DFT results

When MgGeP2 (I-42d) (temperature: 300, bands: hse06, carriers: holes, doping: 19) is calculated with strained cells' levels (r2SCAN, without spin-orbit coupling), the holes' deformation potential is 2.2 eV. We ran r2SCAN on a (112)-oriented IrGa4Al surface (I4/mcm) and found that its surface energy is 1.08 J/m2. When ZnBe3Se4 (P-43m) is calculated with phonons at Γ and the response to a field (r2SCAN+rVV10), the static permittivity, as AMSET was given it is 8.0 and the polar phonon's effective energy is 53 meV. When Ni6GeSi (P4/mmm) is calculated with r2SCAN, the shear modulus is 105 GPa and the Young's modulus is 273 GPa. We ran r2SCAN+rVV10 on La4P3S (Cmmm) and found that its bulk modulus is 81 GPa. We ran HSEsol on Ag2CuPTe4 (Pmn21) and found that its theoretical least direct gap is 0.40 eV, its theoretical band gap with spin-orbit coupling is 0.26 eV, its density is 6.14 g/cm³ and its energy above competing phases is 70 meV/atom. We ran Boltzmann equation in r2SCAN+rVV10 on MoO(PO4) (P4/n) and found that its share of the lattice thermal conductivity that is tunnelling between modes at 300 K by the Boltzmann equation in r2SCAN is 2.01 % and its mean width of the phonons, as a share of their frequency, in r2SCAN with dispersion forces at 300 K is 1.1 %. When ZrCoH3 (Cmcm) (wavelength: 633, thickness: 10) is calculated with r2SCAN, the least plasma energy over polarisations is 1.47 eV, the ratio of the second-greatest to the greatest of the three principal plasma energies is 0.87, the reflectance at 633 nm is 47 %, the plasmonic quality −ε1/ε2 at 633 nm is 0.00, the lightness L* is 74 and the redness a* is 0.00. We ran r2SCAN+rVV10 on a (021)-oriented BiSb2Se4 surface (Cmcm) and found that its surface energy is 0.22 J/m2. We ran r2SCAN0 on PKU-5 (Al4B6O15) and found that its electronic permittivity is 2.48, its lowest optical vibration at Γ is 176 cm⁻¹ and its highest vibration at Γ, with the longitudinal shift is 1545 cm⁻¹. When Sr3ZnON2 (P4/mmm) is calculated with r2SCAN, the lattice thermal conductivity along a at 300 K by the Boltzmann equation in r2SCAN is 5.60 W/(m K), the lattice thermal conductivity along b at 300 K by the Boltzmann equation in r2SCAN is 5.60 W/(m K), the lattice thermal conductivity along c at 300 K by the Boltzmann equation in r2SCAN is 5.43 W/(m K), the free path beyond which half of the heat is carried at 300 K by the Boltzmann equation in r2SCAN is 24.1 nm, the mean lattice thermal conductivity with one isotope of each element at 300 K by the Boltzmann equation in r2SCAN is 5.62 W/(m K) and the share of the heat-carrying phonons' scattering that is by four-phonon collisions at 300 K by the Boltzmann equation in r2SCAN is 11.2 %. We ran HSE06 on SiNCl (Pca21) and found that its theoretical least direct gap is 7.08 eV. We ran Boltzmann equation in the hybrid HSE06, with Mg's mass set to 65.4 on MgZn2Te3 (Cc) (temperature: 300, mass of: Mg, mass: 65.4) and found that its share of the heat-carrying phonons' scattering that is by four-phonon collisions at 300 K by the Boltzmann equation in HSE06, with one element's mass changed is 17.0 %, its free path beyond which half of the heat is carried at 300 K by the Boltzmann equation in HSE06, with one element's mass changed is 273.8 nm, its lattice thermal conductivity along a at 300 K by the Boltzmann equation in HSE06, with one element's mass changed is 11.28 W/(m K), its lattice thermal conductivity along b at 300 K by the Boltzmann equation in HSE06, with one element's mass changed is 10.42 W/(m K) and its lattice thermal conductivity along c at 300 K by the Boltzmann equation in HSE06, with one element's mass changed is 11.12 W/(m K). When TiNb2C (Cmmm) is calculated with r2SCAN, the net moment is 0.00 μB/atom. When Ba3Al10TiO20 (C2/m) is calculated with r2SCAN, the density is 4.14 g/cm³, the energy above competing phases is 9 meV/atom and the cohesive energy is 6.37 eV/atom. We ran r2SCAN on Co2Ni3 (I4/mmm) and found that its energy of formation is -0.01 eV/atom. When a (001)-oriented Th2Ge surface (I4/mcm) is calculated with r2SCAN, the surface energy is 1.34 J/m2. When Sr4Os6O19 (I23) is calculated with r2SCAN, the volume is 13.5 Å³/atom. When gamma-Y2Si2O7 (P21/c) is calculated with QSGW with the vertex, the band gap by QSGW with the vertex is 9.05 eV and the least direct gap by QSGW with the vertex is 9.13 eV. We ran r2SCAN on AgAlO2 (P63/mmc) and found that its density is 6.29 g/cm³, its energy above competing phases is -59 meV/atom and its cohesive energy is 5.22 eV/atom. When wolframite-type ScTaO4 (temperature: 300, mass of: Ta, mass: 92.9) is calculated with Boltzmann equation in r2SCAN, with Ta's mass set to 92.9, the share of the lattice thermal conductivity that is tunnelling between modes at 300 K by the Boltzmann equation in r2SCAN, with one element's mass changed is 5.00 %, the share of the heat-carrying phonons' scattering that is by four-phonon collisions at 300 K by the Boltzmann equation in r2SCAN, with one element's mass changed is 3.0 %, the free path beyond which half of the heat is carried at 300 K by the Boltzmann equation in r2SCAN, with one element's mass changed is 30.5 nm, the lattice thermal conductivity along a at 300 K by the Boltzmann equation in r2SCAN, with one element's mass changed is 10.70 W/(m K), the lattice thermal conductivity along b at 300 K by the Boltzmann equation in r2SCAN, with one element's mass changed is 7.73 W/(m K) and the lattice thermal conductivity along c at 300 K by the Boltzmann equation in r2SCAN, with one element's mass changed is 12.82 W/(m K). We ran r2SCAN on Rb3Ta(O2)4 (I-42m) and found that its shear modulus is 16 GPa and its Young's modulus is 41 GPa. We ran Meep, on r2SCAN with the gap of HSE06 on Sm6RuO12 (R-3) and found that its wire-grid extinction ratio at 193 nm is 18.1 dB and its wire-grid transmittance at 193 nm is 38 %. When KDyCdTe3 (Cmcm) is calculated with r2SCAN+rVV10 (remark: 4f moments left out), the net moment is 0.00 μB/atom.